Simulation summary

Q: What does r2SCAN with semicore states give for an In atom (bonded to 6 O at 2.12 to 2.24 Å) in amorphous 2:1:1 indium-gallium-zinc oxide (defect-free, quenched sample 1) (remark: such values missed their lab check, which had only other elements; a learned potential made the glass)?
A: The C_Q(¹¹⁵In) is 129 MHz.

Task: estimate the HSE06 on r2SCAN geometries result for an In atom (bonded to 6 O; to 5 O without the defect; 3.45 Å from the defect) at an O vacancy holding one H (charge -1; as H on metal; the missing O was bonded to 3 In; nearest metals In at 1.8 Å, In at 1.9 Å, In at 2.2 Å, In at 3.5 Å and In at 3.5 Å) in non-crystalline In2O3 (remark: such values missed their lab check, which had only other elements; a learned potential made the glass; it may ionize in a larger cell; metals trap two of the electrons, and in HSE06 such forms are almost never as stable as charge +1).
Answer: C_Q(¹¹⁵In) -241 MHz

Task: estimate the HSE06 on r2SCAN geometries result for an In atom (neighbours O at 2.05, 2.09, 2.13 and 2.26 Å; nearest metal Ga at 3.19 Å; 2.76 Å from the defect) at an O vacancy (charge +2; the missing O was bonded to 1 In and 2 Ga; nearest metals Ga at 2.4 Å, Zn at 2.7 Å, Ga at 2.7 Å, In at 2.8 Å and Zn at 2.8 Å) in amorphous phase of InGaZnO4 (3 K/ps quench) (remark: such values missed their lab check, which had only other elements; a learned potential made the glass; the sign means little, as η is near 1).
Answer: C_Q(¹¹⁵In) 293 MHz and asymmetry ηQ of the quadrupole coupling tensor 0.99

Q: What does DFT-r2SCAN give for an In atom (bonded to 7 O; to 5 O without the defect; 2.31 Å from the defect) at interstitial H (charge -1; as a hydroxyl; nearest metals In at 2.3 Å, Zn at 2.3 Å, In at 2.4 Å, In at 2.5 Å and In at 2.9 Å) in amorphous indium zinc oxide with an atomic In:Zn ratio of 2:1 (remark: such values missed their lab check, which had only other elements; a learned potential made the glass; it may ionize in a larger cell; metals trap two of the electrons, and in HSE06 such forms are almost never as stable as charge +1; includes a lasting rearrangement of the glass)?
A: The C_Q(¹¹⁵In) is -292 MHz and the asymmetry ηQ of the quadrupole coupling tensor is 0.73.

Task: estimate the HSE06 on r2SCAN geometries result for an In atom (bonded to 5 O; 3.39 Å from the defect) at interstitial H (charge +1; as a hydroxyl; nearest metals Zn at 2.4 Å, Zn at 2.5 Å, In at 2.5 Å, Zn at 2.5 Å and Ga at 2.6 Å) in amorphous 5:1:6 indium-gallium-zinc oxide (remark: such values missed their lab check, which had only other elements; a learned potential made the glass).
Answer: C_Q(¹¹⁵In) -316 MHz

Task: estimate the HSE06 on r2SCAN geometries result for an In atom (bonded to 5 O; 2.83 Å from the defect) at interstitial H (charge -1; as H on metal; nearest metals Zn at 1.7 Å, Zn at 1.8 Å, In at 2.8 Å, Zn at 2.9 Å and Zn at 3.1 Å) in amorphous In-Zn oxide (In:Zn = 1:1) (remark: such values missed their lab check, which had only other elements; a learned potential made the glass; usually not the lowest form at this charge; the sign means little, as η is near 1).
Answer: C_Q(¹¹⁵In) -182 MHz

Task: estimate the DFT-r2SCAN result for an In atom (bonded to 6 O at 2.04 to 2.49 Å) in amorphous 4:2:3 indium-gallium-zinc oxide (defect-free, quenched sample 1) (remark: such values missed their lab check, which had only other elements; a learned potential made the glass).
Answer: C_Q(¹¹⁵In) -212 MHz and asymmetry ηQ of the quadrupole coupling tensor 0.04

Q: What does LAK on r2SCAN geometries give for an In atom (bonded to 5 O; 3.21 Å from the defect) at interstitial H (charge -1; as H on metal; nearest metals In at 1.8 Å, Ga at 2.7 Å, Ga at 2.7 Å, Zn at 2.8 Å and Zn at 2.9 Å) in amorphous 1:3:2 indium-gallium-zinc oxide (remark: such values missed their lab check, which had only other elements; a learned potential made the glass; usually not the lowest form at this charge)?
A: The C_Q(¹¹⁵In) is 269 MHz.

Q: What does HSE06 on r2SCAN geometries give for an In atom (neighbours O at 2.05, 2.09, 2.14 and 2.20 Å; H at 1.85 Å; nearest metal In at 3.08 Å; 1.85 Å from the defect) at interstitial H (charge -1; as H on metal; nearest metals In at 1.9 Å, In at 2.1 Å, In at 2.9 Å, In at 3.0 Å and Zn at 3.4 Å) in amorphous In-Ga-Zn oxide (In:Ga:Zn = 4:1:1) (remark: such values missed their lab check, which had only other elements; a learned potential made the glass; usually not the lowest form at this charge)?
A: The C_Q(¹¹⁵In) is 254 MHz and the asymmetry ηQ of the quadrupole coupling tensor is 0.40.

Task: estimate the HSE06 on r2SCAN geometries result for an In atom (bonded to 5 O; 3.30 Å from the defect) at an O vacancy holding two H (charge +2; as one H on metal and a hydroxyl; the missing O was bonded to 2 In and 2 Zn; nearest metals In at 2.0 Å, Zn at 2.2 Å, In at 2.4 Å, Zn at 2.7 Å and Zn at 3.1 Å) in amorphous 3:1:1 indium-gallium-zinc oxide (remark: such values missed their lab check, which had only other elements; a learned potential made the glass).
Answer: C_Q(¹¹⁵In) -298 MHz

Task: estimate the LAK on r2SCAN geometries result for an In atom (bonded to 6 O at 2.16 to 2.35 Å) in amorphous indium zinc oxide with an atomic In:Zn ratio of 5:1 (defect-free, quenched sample 2) (remark: such values missed their lab check, which had only other elements; a learned potential made the glass).
Answer: C_Q(¹¹⁵In) 142 MHz

Q: What does LAK on r2SCAN geometries give for an In atom (bonded to 6 O at 2.12 to 2.51 Å) in amorphous 2:1:3 indium-gallium-zinc oxide (defect-free, quenched sample 2) (remark: such values missed their lab check, which had only other elements; a learned potential made the glass)?
A: The C_Q(¹¹⁵In) is 210 MHz.

Task: estimate the LAK on r2SCAN geometries result for an In atom (bonded to 6 O; 3.98 Å from the defect) at an O vacancy holding two H (charge 0; as two H on metals; the missing O was bonded to 2 In and 1 Ga; nearest metals Ga at 1.9 Å, In at 2.1 Å, In at 2.2 Å, Ga at 3.6 Å and In at 3.7 Å) in amorphous indium gallium oxide with an atomic In:Ga ratio of 1:1 (remark: such values missed their lab check, which had only other elements; a learned potential made the glass).
Answer: C_Q(¹¹⁵In) 229 MHz

Q: What does HSE06 on r2SCAN geometries give for an In atom (bonded to 5 O; 3.06 Å from the defect) at interstitial H (charge +1; as a hydroxyl; nearest metals Ga at 2.3 Å, Zn at 2.4 Å, Zn at 2.5 Å, Zn at 2.6 Å and In at 3.1 Å) in amorphous In-Ga-Zn oxide (In:Ga:Zn = 1:1:2) (remark: such values missed their lab check, which had only other elements; a learned potential made the glass)?
A: The C_Q(¹¹⁵In) is -216 MHz.

Task: estimate the HSE06 on r2SCAN geometries result for an In atom (bonded to 5 O; 2.77 Å from the defect) at an O vacancy holding two H (charge 0; as two H on metals; the missing O was bonded to 4 In; nearest metals In at 2.1 Å, In at 2.2 Å, In at 2.6 Å, In at 2.6 Å and In at 3.5 Å) in amorphous In-Ga oxide (In:Ga = 2:1) (remark: such values missed their lab check, which had only other elements; a learned potential made the glass).
Answer: C_Q(¹¹⁵In) 208 MHz

Task: estimate the LAK on r2SCAN geometries result for an In atom (with a share of the trapped electrons; neighbours O at 2.10, 2.17, 2.18, 2.41 and 2.41 Å; nearest metal In at 3.04 Å; 2.58 Å from the defect) at an O vacancy holding one H (charge -1; as H on metal; the missing O was bonded to 3 In and 1 Zn; nearest metals In at 1.7 Å, Zn at 2.1 Å, In at 2.5 Å, In at 2.6 Å and In at 3.4 Å) in amorphous 5:1:3 indium-gallium-zinc oxide (remark: such values missed their lab check, which had only other elements; a learned potential made the glass; it may ionize in a larger cell; metals trap two of the electrons, and in HSE06 such forms are almost never as stable as charge +1).
Answer: C_Q(¹¹⁵In) -213 MHz and asymmetry ηQ of the quadrupole coupling tensor 0.63

Q: What does LAK on r2SCAN geometries give for an In atom (with a share of the trapped electrons; neighbours O at 2.04, 2.18, 2.19 and 2.50 Å; nearest metal Ga at 2.94 Å; 4.62 Å from the defect) at an O vacancy holding one H (charge -1; as H on metal; the missing O was bonded to 2 In and 2 Ga; nearest metals In at 2.0 Å, In at 2.3 Å, Ga at 2.3 Å, Ga at 2.3 Å and In at 2.9 Å) in amorphous 3:2:1 indium-gallium-zinc oxide (remark: such values missed their lab check, which had only other elements; a learned potential made the glass; it may ionize in a larger cell; metals trap two of the electrons, and in HSE06 such forms are almost never as stable as charge +1)?
A: The C_Q(¹¹⁵In) is 269 MHz and the asymmetry ηQ of the quadrupole coupling tensor is 0.35.

Q: What does LAK on r2SCAN geometries give for an In atom (bonded to 6 O at 2.14 to 2.25 Å) in amorphous In-Ga oxide (In:Ga = 3:1) (defect-free, quenched sample 1) (remark: such values missed their lab check, which had only other elements; a learned potential made the glass)?
A: The C_Q(¹¹⁵In) is 164 MHz.

Task: estimate the HSE06 on r2SCAN geometries result for an In atom (bonded to 5 O; 2.87 Å from the defect) at an O vacancy (charge +2; the missing O was bonded to 3 In and 1 Zn; nearest metals Zn at 1.9 Å, In at 1.9 Å, In at 2.6 Å, In at 2.9 Å and In at 3.0 Å) in amorphous 3:1:2 indium-gallium-zinc oxide (remark: such values missed their lab check, which had only other elements; a learned potential made the glass).
Answer: C_Q(¹¹⁵In) -164 MHz

Q: What does DFT-r2SCAN give for an In atom (bonded to 5 O; 2.44 Å from the defect) at interstitial H (charge -1; as a hydroxyl; nearest metals In at 2.4 Å, In at 2.5 Å, In at 2.5 Å, In at 2.6 Å and In at 3.1 Å) in amorphous 10:1:1 indium-gallium-zinc oxide (remark: such values missed their lab check, which had only other elements; a learned potential made the glass; it may ionize in a larger cell; metals trap two of the electrons, and in HSE06 such forms are almost never as stable as charge +1; includes a lasting rearrangement of the glass)?
A: The C_Q(¹¹⁵In) is 231 MHz and the asymmetry ηQ of the quadrupole coupling tensor is 0.89.

Task: estimate the DFT-r2SCAN result for an In atom (with a share of the trapped electrons; neighbours O at 2.16, 2.24, 2.24, 2.29 and 2.43 Å; nearest metal Zn at 2.66 Å; 2.57 Å from the defect) at interstitial H (charge -1; as a hydroxyl; nearest metals Zn at 2.5 Å, In at 2.6 Å, Ga at 2.6 Å, Zn at 2.6 Å and Zn at 2.7 Å) in amorphous 2:1:2 indium-gallium-zinc oxide (remark: such values missed their lab check, which had only other elements; a learned potential made the glass; it may ionize in a larger cell; metals trap two of the electrons, and in HSE06 such forms are almost never as stable as charge +1; the sign means little, as η is near 1).
Answer: C_Q(¹¹⁵In) -251 MHz and asymmetry ηQ of the quadrupole coupling tensor 0.94